Computed values

According to ωB97M-V/SMD//B3LYP-D4 with 12 explicit outer waters, [Zn(C₃H₅NO₂S)(H₂O)₂]⁰(aq) (trigonal bipyramidal, singlet, ligand bound by 1 amine N, 1 carboxyl O and 1 thiol S; ligand, in any protonation state: L-cysteinate) has a total IAO charge on the outer water molecules of -0.08 e. According to PBEsol on rescaled r2SCAN geometries, an unsupported nanowire of diameter 1.27 nm with its axis along [100], made of tungsten (W) [No. 229] (25 atoms per repeat) (remark: this method missed its lab check on elements' work functions) has a work function of 4.29 eV. At the PBEsol on HSE06 geometries level, the B_Si–C_O complex in α-quartz silica (charge 0, spin 1/2, about C1 symmetry, nucleus: Si with 3 O at 1.62 to 1.63 Å and 1 C at 1.85 Å, 1.85 Å from the atom with the most spin) shows a net unpaired spin inside the atomic Voronoi polyhedron of 0.038 electrons. According to CCSD(T)//ωB97X-D3(BJ), gaseous n-Si4H10 (name: tetrasilane) (remark: not checked against measurements) has a VDE of the anion of 0.98 eV. At the B3LYP-D4/C-PCM with no outer waters level, [Zr(C₃H₂O₄)(OH)₂(H₂O)₃]⁰(aq) (distorted pentagonal bipyramidal, singlet, ligand bound by 2 carboxyl O; ligand, in any protonation state: malonate) shows an O–H bond length of the H with the most positive partial charge of 0.971 Å, a ZPVE of 399.5 kJ mol⁻¹ and a number of atoms directly bonded to the zirconium atom of 7. According to RPBE, CsCl-type NiAl(110) / 27.6 O atoms nm⁻² / CsCl-type NiAl(110) (listed from the bottom up, close-packed rows parallel) (remark: the same calculation in r2SCAN missed its lab check; an idealized interface; the parted faces rebuild; a lower structure may exist) has a lowest work of separation over all cuts of 1.52 J m-2. According to a collision-limit estimate on PBE0-D3(BJ), the gas-phase reaction SbH2(iPr) → SbH2 + iPr (remark: not checked against measurements) has a common logarithm of an upper bound on the high-pressure-limit rate constant in s⁻¹ at 200 °C of -3.7, a common logarithm of an upper bound on the high-pressure-limit rate constant in s⁻¹ at 300 °C of 0.2 and a common logarithm of an upper bound on the high-pressure-limit rate constant in s⁻¹ at 400 °C of 2.9. At the transition-state theory on optB88-vdW//r2SCAN+rVV10 level, the reaction [C6H5N]H* + RuO4 → [C6H5N]ORuO2(OH)* at a full inhibitor layer of aniline (bound by aniline → C6H6N* + ½ H2; 5.4 per nm²) on clean Cu(111) (1.48 nm² cell, gas at 10 Pa) (remark: not checked against measurements; with estimated vibrations) shows a log10 of the net rate per site in s⁻¹ at 150 °C, for this reaction in the absence of competing ones of -0.3, a log10 of the net rate per site in s⁻¹ at 250 °C, for this reaction in the absence of competing ones of -0.5 and a log10 of the net rate per site in s⁻¹ at 350 °C, for this reaction in the absence of competing ones of -2.3.